First-principles data

crystal & symmetry & case & method & remark & γ$_{surf}$ [J/m²] \\
\hline
Sc$_{3}$V$_{7}$C$_{8}$ (scandium vanadium carbide) & I4/m & (101) surface & r2SCAN meta-GGA & - & 2.6 \\
MgSnSe$_{2}$ (magnesium tin selenide) & Pnma & (015) surface & r2SCAN+rVV10 & - & 0.4 \\
LiGeB6 & Cmce & (010) surface & r2SCAN meta-GGA & - & 2.1 \\
Cr$_{3}$RuO$_{6}$ (chromium ruthenium oxide) & C2 & (111) surface & r2SCAN meta-GGA & - & 1.6 \\
fluorite-type PtGa2 & Fm-3m & (211) surface & r2SCAN meta-GGA & - & 1.2 \\
NaB3N & P-3m1 & (0001) surface & r2SCAN meta-GGA & - & 0.4 \\
Li$_{2}$FeAlO$_{4}$ (lithium iron aluminum oxide) & Pc & (110) surface & r2SCAN+U & may be polar & 1.5 \\
Pt$_{3}$Ga$_{2}$Te$_{2}$ (platinum gallium telluride) & R-3m & (10-17) surface & DFT (PBEsol) & perhaps lowered by a distortion & 0.5 \\